{"formula": "FeCo2Pd3", "sg": "Cm, monoclinic", "xc": "WC", "DOS near E_F (about ±0.4 eV) [states/eV per atom]": 0.939, "spin polarization ratio near the Fermi energy [%]": -68.50, "maximum site-projected spin moment [μ_B]": 2.904}
{"formula": "Zr2TiPdSi4", "sg": "Pm, monoclinic", "xc": "DFT-r2SCAN", "E_form [eV per atom]": -0.64}
{"formula": "Bi3SbSeTe5", "sg": "Cm, monoclinic", "case": "(010) facet, 6.5-Å-thick slab", "xc": "DFT (LDA)", "average nearest-neighbor distance [Å]": 2.831, "slab thickness between the outermost nuclei [Å]": 4.412, "minimum interatomic distance [Å]": 2.670}
{"formula": "In3NAs2", "sg": "Imm2, orthorhombic", "case": "(100) facet, 4.0-Å-thick slab", "xc": "WC", "electron affinity (EA) [eV]": 3.59}
{"formula": "TiTa2Ru3", "sg": "P4/mmm, tetragonal", "xc": "PET-OMat-S (machine-learned potential)", "cell volume per atom [Å3/atom]": 15.5}
{"formula": "PtFe", "sg": "R-3m, rhombohedral", "case": "(10-10) facet, 4.7-Å-thick slab", "xc": "DFT-PBEsol", "work function [eV]": 5.02}
{"formula": "CoWP", "sg": "Pnma, orthorhombic", "xc": "DFT (LDA)", "DOS near E_F (about ±0.4 eV) [states/eV per atom]": 0.644}
{"formula": "InGa2P2Sb", "sg": "P3m1, trigonal", "xc": "DFT-PBEsol", "E_form [eV per atom]": -0.13}